Simulation summary

Q: What does r²SCAN give for Cu2SBr2 [C2/m]?
A: The unscreened plasma energy of free electrons is 1.47 eV, the least unscreened plasma energy over polarisations is 1.11 eV, the lowest plasmon is 16.95 eV, the sunlight absorbed by an opaque piece is 77 %, the daylight through a 10 nm film is 87 % and the width of hyperbolic range is 0.16 eV.

Q: What does r²SCAN give for tetragonal RhIrPt₂ [P4mm, #99]?
A: The unscreened plasma energy of free electrons is 7.28 eV, the least unscreened plasma energy over polarisations is 6.42 eV, the plasmonic quality −ε1/ε2 at 633 nm is 0.98, the sunlight absorbed by an opaque piece is 18 %, the daylight through a 10 nm film is 12 % and the width of hyperbolic range is 0.00 eV.

Task: estimate the r²SCAN result for tetragonal Mg₂TiIn₄ [I4/mmm, #139].
Answer: unscreened plasma energy of free electrons 4.78 eV, lowest plasmon 12.16 eV, plasmonic quality −ε1/ε2 at 633 nm 0.04, sunlight absorbed by an opaque piece 38 %, daylight through a 10 nm film 13 % and width of hyperbolic range 0.00 eV

Task: estimate the r²SCAN result for CsCoOsP2 [I-4m2].
Answer: unscreened plasma energy of free electrons 2.51 eV, least unscreened plasma energy over polarisations 0.74 eV, lowest plasmon 13.79 eV, sunlight absorbed by an opaque piece 62 %, daylight through a 10 nm film 28 % and width of hyperbolic range 0.16 eV

Q: What does r²SCAN give for Mg8NiZn2 [C2/m]?
A: The unscreened plasma energy of free electrons is 6.09 eV, the least unscreened plasma energy over polarisations is 5.64 eV, the lowest plasmon is 11.60 eV, the plasmonic quality −ε1/ε2 at 633 nm is 1.0, the sunlight absorbed by an opaque piece is 22 % and the daylight through a 10 nm film is 17 %.

Q: What does r²SCAN give for hexagonal SrAu₂Sn [P6₃/mmc, #194]?
A: The unscreened plasma energy of free electrons is 5.55 eV, the least unscreened plasma energy over polarisations is 2.71 eV, the lowest plasmon is 9.11 eV, the plasmonic quality −ε1/ε2 at 633 nm is 0.73, the sunlight absorbed by an opaque piece is 36 % and the daylight through a 10 nm film is 46 %.

Q: What does r²SCAN give for trigonal Zr₂Ni₃AgAl₂ [P3m1, #156]?
A: The unscreened plasma energy of free electrons is 3.26 eV, the least unscreened plasma energy over polarisations is 1.64 eV, the lowest plasmon is 14.83 eV, the sunlight absorbed by an opaque piece is 49 %, the daylight through a 10 nm film is 22 % and the width of hyperbolic range is 0.00 eV.

Q: What does r²SCAN give for Ir3Te4Se2 [C2/m]?
A: The unscreened plasma energy of free electrons is 2.01 eV, the least unscreened plasma energy over polarisations is 1.45 eV, the lowest plasmon is 20.40 eV, the sunlight absorbed by an opaque piece is 55 %, the daylight through a 10 nm film is 25 % and the width of hyperbolic range is 0.08 eV.

Q: What does r²SCAN give for VCo [Pm-3m]?
A: The unscreened plasma energy of free electrons is 3.53 eV, the lowest plasmon is 16.42 eV, the sunlight absorbed by an opaque piece is 45 %, the daylight through a 10 nm film is 13 % and the mean interband ε2 from 800 to 2500 nm is 24.

Task: estimate the r²SCAN result for cubic YAg₃ [Pm-3n, #223].
Answer: unscreened plasma energy of free electrons 2.49 eV, lowest plasmon 10.49 eV, interband onset 0.65 eV, plasmonic quality −ε1/ε2 at 633 nm 0.18, sunlight absorbed by an opaque piece 41 % and daylight through a 10 nm film 20 %

Q: What does r²SCAN give for cubic ordered LaIn₀.₅Ga₀.₅ [Fm-3m, #225]?
A: The unscreened plasma energy of free electrons is 3.44 eV, the lowest plasmon is 11.95 eV, the plasmonic quality −ε1/ε2 at 633 nm is 0.08, the sunlight absorbed by an opaque piece is 38 %, the daylight through a 10 nm film is 19 % and the mean interband ε2 from 800 to 2500 nm is 39.

Task: estimate the r²SCAN result for orthorhombic LaRuSn [Pnma, #62].
Answer: unscreened plasma energy of free electrons 2.64 eV, least unscreened plasma energy over polarisations 2.27 eV, lowest plasmon 14.12 eV, sunlight absorbed by an opaque piece 48 %, daylight through a 10 nm film 24 % and width of hyperbolic range 0.00 eV